DFT results

Within r2SCAN, CuBe2GaTe4 in I-4 is found to have a magnetization M of 0.00 μB per atom.
Hg3TeI4(0 0 1) surface in I-4m2 was studied in DD-RSH-CAM, as a correction to r2SCAN+rVV10, where its DD-RSH-CAM ionization potential of the most stable surface equals 6.65 eV and its E_vac − E_CBM (DD-RSH-CAM) equals 4.71 eV.